Simulation summary

We ran SCAN+rVV10 on tantalum phosphide (TaP) (I41md) and found that its volume is 15.5 Å³/atom.
We ran PET-OMAD-S (machine-learned potential) on Ga2Al5P4Bi3 (R3m) and found that its volume is 24.7 Å³/atom.
When ordered Sn0.5Ge0.5 (P63mc) is calculated with PET-OMAD-S (machine-learned potential), the volume is 28.5 Å³/atom.
We ran DFT (r2SCAN) on Mg4Sc5Ni (P4/mmm) and found that its volume is 21.9 Å³/atom.